DFT results

At the DFT (r2SCAN) level, a Si dangling bond with mixed back-bonding (two O, one Si) near SiO2-covered Si(110) (1.4 Å into the amorphous SiO2 from interface 1, total charge 0, reaction: Si• + NH3 → Si-NH2 + H) (remark: one path at one site in one model; the released atom ends up bonded, not free; an end point may not be fully relaxed; not checked against measurements) shows a relative energy of the initial state (zero: separated neutral dangling bond and NH3 gas molecule) of 0.22 eV.